First-principles data

At the DFT-r2SCAN level, a (001) slab of KH2PO2 (potassium hypophosphite) in C2/c (outermost layer H, subsurface O) shows a tensile surface stress averaged over directions of 0.1 N/m.
At the r2SCAN+rVV10 level, a PdSiSe3(001) slab in C2/m (outermost layer Se, subsurface Si) shows a tensile surface stress averaged over directions of 0.1 N/m.
According to DFT-r2SCAN, a hexagonal YPdAl(10-10) slab in P-62m (outermost layer Y, subsurface Pd) has a tensile surface stress averaged over directions of 0.9 N/m.
According to DFT-r2SCAN, a L10 iron platinum(100) slab (outermost layer a half-occupied layer of Fe, subsurface Pt) has a tensile surface stress averaged over directions of 1.6 N/m.
According to r2SCAN+U, a VWO4(110) slab in I41md (outermost layer 2 O, subsurface VW) has a tensile surface stress averaged over directions of 2.4 N/m.
According to DFT-r2SCAN, the (011) surface of Co3Ga2Ge2 in Immm (ending in Ga over Co) has a tensile surface stress averaged over directions of 3.1 N/m.
At the DFT-r2SCAN level, a CaLaBiFeO6(010) slab in Pc (outermost layer O, subsurface O and CaO) shows a tensile surface stress averaged over directions of 0.9 N/m.
According to DFT-r2SCAN, the (10-11) surface of D019 WCo3 in P63/mmc (ending in WCo over 2 Co) has a tensile surface stress averaged over directions of 1.6 N/m.
According to DFT-r2SCAN, an Au2AgAl(001) slab in P4/mmm (outermost layer a half-occupied layer of Ag, subsurface Au) has a tensile surface stress averaged over directions of 0.5 N/m.
According to DFT-r2SCAN, the (101) surface of Co3Sn2 in Pnma (ending in Sn over Co2Sn) has a tensile surface stress averaged over directions of 1.0 N/m.
According to DFT-r2SCAN, the (110) surface of Cu2GeTeS2 in Imm2 (ending in half a plane of Te over Cu) has a tensile surface stress averaged over directions of 0.4 N/m.
At the DFT-r2SCAN level, a Eu2Co(SO4)2(TeO3)2(010) slab in P-1 (outermost layer 2 O, subsurface O) shows a tensile surface stress averaged over directions of 0.4 N/m.
At the r2SCAN+rVV10 level, the (11-20) surface of HgCdSeS in R3m (ending in HgCdSeS over HgCdSeS) shows a tensile surface stress averaged over directions of 0.4 N/m.
According to DFT-r2SCAN, the (100) surface of AuSn2 in Pbca (ending in Sn over Sn and Au) has a tensile surface stress averaged over directions of -0.3 N/m.
At the DFT-r2SCAN level, a (001) slab of RbH2PO2 (rubidium hypophosphite) in Pnma (outermost layer 2 H, subsurface Rb) shows a tensile surface stress averaged over directions of 0.1 N/m.
According to r2SCAN+rVV10, a Cs2PdBi2(110) slab in Cmcm (outermost layer Cs, subsurface Bi and Cs) has a tensile surface stress averaged over directions of 0.3 N/m.
At the r2SCAN+rVV10 level, a MgHg2S3(010) slab in Imm2 (outermost layer HgS, subsurface MgS) shows a tensile surface stress averaged over directions of 0.0 N/m.
At the DFT-r2SCAN level, a D0a NbNi3(001) slab (outermost layer 2 Ni, subsurface Ni) shows a tensile surface stress averaged over directions of 2.2 N/m.
At the DFT-r2SCAN level, a beta′-Mg9Si5(10-10) slab (outermost layer a half-occupied layer of Si, subsurface 3 Mg) shows a tensile surface stress averaged over directions of 0.5 N/m.
According to r2SCAN+rVV10, an AgCoTe4(100) slab in C2/m (outermost layer Te, subsurface Te and AgCo) has a tensile surface stress averaged over directions of 1.4 N/m.
At the DFT-r2SCAN level, the (20-1) surface of Sc5TaC4 in C2/m (ending in half a plane of Sc over Sc and 2 C) shows a tensile surface stress averaged over directions of -0.7 N/m.
At the DFT-r2SCAN level, the (10-11) surface of PtB in R-3m (ending in Pt over B) shows a tensile surface stress averaged over directions of -0.3 N/m.
According to DFT-r2SCAN, the (101) surface of Hf2Ag in I4/mmm (ending in half a plane of Ag over Hf) has a tensile surface stress averaged over directions of 2.3 N/m.
At the DFT-r2SCAN level, a rock-salt scandium monosulfide(110) slab (outermost layer ScS, subsurface ScS) shows a tensile surface stress averaged over directions of 1.3 N/m.